Computed values

Crystal & Symmetry & System & Functional & Electronic DOS in a window of about ±0.4 eV centered on the Fermi energy [states/eV per atom] \\
\hline
CdPd5Au3In3Sn3 & P3 & middle pair & PBEsol & 0.336 \\
A15 Ti₃Sb & - & In_Sb, 1 in 8 & PBEsol & 1.466 \\
orthorhombic CuSrO₂ & - & V_O⁰ (6-fold site), 32-atom cell & r2SCAN & 0.212 \\
tetragonal Mo₂CuAl₅ intermetallic & P4/mmm, tetragonal & - & rSCAN & 0.125 \\
C15 Mo₂Zr & - & V_Zr⁰, 24-atom cell & r2SCAN & 0.807 \\
cubic RuPtAl₂ intermetallic & Fm-3m, cubic & - & LAK & 0.300 \\
rhombohedral zirconium titanium carbide ZrTiC₂ & R-3m, rhombohedral & Ti_Zr⁰, 28-atom cell & LAK & 0.138 \\
B1 hafnium carbide & - & Hᵢ⁰, 32-atom cell & r2SCAN & 0.122 \\